First-principles data

According to DFT (r2SCAN), Al2SiZr (space group I4/mmm) has a density of 4.32 g cm⁻³, an energy above the convex hull of competing phases of 43 meV per atom, an energy of cohesion of 4.86 eV atom⁻¹ and a total density of states (TDOS) at EF of 0.41 per eV per atom.
According to DFT (PBE), Ir4La3Si3 (space group Cmcm) has a density of 10.17 g cm⁻³, an energy above the convex hull of competing phases of 53 meV per atom, an energy of cohesion of 6.50 eV atom⁻¹ and a total density of states (TDOS) at EF of 0.65 per eV per atom.
According to DFT (PBE), GdMg4 (space group R-3m) has a density of 3.38 g cm⁻³, an energy above the convex hull of competing phases of 47 meV per atom, an energy of cohesion of 1.96 eV atom⁻¹ and a total density of states (TDOS) at EF of 0.60 per eV per atom.
According to r²SCAN+rVV10, Cs2KYCl6 (space group Fm-3m) has a density of 2.97 g cm⁻³, an energy above the convex hull of competing phases of 12 meV per atom and an energy of cohesion of 4.01 eV atom⁻¹.
According to DFT (r2SCAN), NaClF2 (space group C2/m) has a density of 2.48 g cm⁻³ and an energy of cohesion of 2.77 eV atom⁻¹.
According to rev-vdW-DF2, BrHS (space group P21) has a density of 3.01 g cm⁻³ and an energy above the convex hull of competing phases of 95 meV per atom.
At the r²SCAN+U level, CoF6Mn (space group C2/c) shows a density of 2.79 g cm⁻³ and an energy above the convex hull of competing phases of 62 meV per atom.
At the r²SCAN+rVV10 level, CuO5Ra4 (space group I4/m) shows a density of 8.83 g cm⁻³, an energy above the convex hull of competing phases of 261 meV per atom and an energy of cohesion of 4.54 eV atom⁻¹.
At the DFT (PBE) level, Cl4O2Rb2U (space group C2/m) shows a density of 3.59 g cm⁻³ and an energy of cohesion of 4.48 eV atom⁻¹.
According to DFT (r2SCAN), AuBr3Rb (space group C2/m) has a density of 5.07 g cm⁻³, an energy above the convex hull of competing phases of -9 meV per atom and an energy of cohesion of 2.62 eV atom⁻¹.
At the r²SCAN+rVV10 level, ClMn (space group P-3m1) shows a density of 3.65 g cm⁻³ and an energy of cohesion of 3.38 eV atom⁻¹.
According to DFT (r2SCAN), ε-Ag2O11V4 (space group C2/m) has a density of 4.86 g cm⁻³, an energy above the convex hull of competing phases of 4 meV per atom and an energy of cohesion of 5.39 eV atom⁻¹.
According to DFT (r2SCAN), KSCN (space group Cm) has a density of 1.59 g cm⁻³, an energy above the convex hull of competing phases of 74 meV per atom and an energy of cohesion of 4.54 eV atom⁻¹. In experiments on KSCN (orthorhombic, Pbcm), the density is 1.886 g/cm³.
At the DFT (r2SCAN) level, Li2Fe5S8 (space group P2) shows a density of 3.03 g cm⁻³, an energy above the convex hull of competing phases of 19 meV per atom and an energy of cohesion of 4.07 eV atom⁻¹.
At the DFT (r2SCAN) level, AuBe2 (space group P-62m) shows a density of 10.57 g cm⁻³, an energy of cohesion of 3.66 eV atom⁻¹ and a total density of states (TDOS) at EF of 0.18 per eV per atom.
According to r²SCAN+rVV10, As2NiO6Sn (space group R3) has a density of 5.10 g cm⁻³ and an energy of cohesion of 4.60 eV atom⁻¹.
According to r²SCAN+rVV10, Cl3F5Ru2 (space group C2) has a density of 3.48 g cm⁻³, an energy above the convex hull of competing phases of 133 meV per atom, an energy of cohesion of 3.59 eV atom⁻¹ and a total density of states (TDOS) at EF of 0.40 per eV per atom.
At the r²SCAN+rVV10 level, Cs2Hg6Te7 (space group P42nm) (NSP calculation) shows a density of 7.11 g cm⁻³ and an energy of cohesion of 2.01 eV atom⁻¹.
According to r²SCAN+rVV10, Ba2PCl (space group R-3m) has a density of 4.07 g cm⁻³, an energy above the convex hull of competing phases of -36 meV per atom and an energy of cohesion of 4.32 eV atom⁻¹. In the lab, Ba2PCl (R-3m) shows a density of 4.01 g/cm³ (anti-α-NaFeO2 type).
According to DFT (r2SCAN), Au2Si2Th (space group I4/mmm) has a density of 11.82 g cm⁻³, an energy of cohesion of 5.00 eV atom⁻¹ and a total density of states (TDOS) at EF of 0.29 per eV per atom.
At the DFT (PBE) level, GaPd3 (space group P63/mmc) shows a density of 10.68 g cm⁻³, an energy above the convex hull of competing phases of 50 meV per atom, an energy of cohesion of 3.88 eV atom⁻¹ and a total density of states (TDOS) at EF of 0.85 per eV per atom.
According to r²SCAN+rVV10, CsS2Y (space group P63/mmc) has a density of 4.15 g cm⁻³, an energy above the convex hull of competing phases of -112 meV per atom and an energy of cohesion of 5.00 eV atom⁻¹.
According to DFT (PBE), CeIr4LuSi4 (space group P4/mmm) has a density of 11.93 g cm⁻³, an energy above the convex hull of competing phases of 5 meV per atom, an energy of cohesion of 6.64 eV atom⁻¹ and a total density of states (TDOS) at EF of 0.71 per eV per atom.
At the r²SCAN+rVV10 level, P4V (space group C2/c) shows a density of 3.55 g cm⁻³, an energy above the convex hull of competing phases of -44 meV per atom and an energy of cohesion of 4.28 eV atom⁻¹.
At the DFT (PBE) level, Ga3Y2 (space group Immm) shows a density of 5.85 g cm⁻³, an energy above the convex hull of competing phases of 80 meV per atom, an energy of cohesion of 3.85 eV atom⁻¹ and a total density of states (TDOS) at EF of 0.82 per eV per atom.
At the DFT (r2SCAN) level, NiPd2Ti (space group P4/mmm) shows a density of 9.69 g cm⁻³, an energy above the convex hull of competing phases of 51 meV per atom, an energy of cohesion of 4.93 eV atom⁻¹ and a total density of states (TDOS) at EF of 0.26 per eV per atom.
According to DFT (r2SCAN), La4Ni3O10 (space group I4/mmm) has a density of 7.23 g cm⁻³, an energy above the convex hull of competing phases of 3 meV per atom, an energy of cohesion of 6.10 eV atom⁻¹ and a total density of states (TDOS) at EF of 0.09 per eV per atom. Experiment gives La4Ni3O10 (Fmmm) a density of 7.16 g/cm³ (powder, 298 K, from literature cell parameters, X-ray density).
According to DFT (r2SCAN), Fe2GeS4 (space group I-42m) has a density of 3.25 g cm⁻³ and an energy of cohesion of 3.91 eV atom⁻¹.
At the r²SCAN+rVV10 level, As2CuO4 (space group P42/mbc) shows a density of 4.56 g cm⁻³, an energy above the convex hull of competing phases of -1 meV per atom and an energy of cohesion of 4.25 eV atom⁻¹. When it is measured, the density is 4.49 g/cm³ (trippkeite, single crystal).
According to DFT (r2SCAN), La2O12U3 (space group P-3m1) has a density of 8.44 g cm⁻³ and an energy of cohesion of 6.85 eV atom⁻¹.
According to DFT (r2SCAN), N4Ti3 (space group P2/c) has a density of 4.47 g cm⁻³ and an energy of cohesion of 6.33 eV atom⁻¹.
According to r²SCAN+rVV10, F8MnSn (space group Cmmm) has a density of 4.62 g cm⁻³, an energy above the convex hull of competing phases of 38 meV per atom and an energy of cohesion of 4.00 eV atom⁻¹. As measured, F8MnSn (phase not stated) has a density of 4.21 g/cm³ (powder, pycnometry).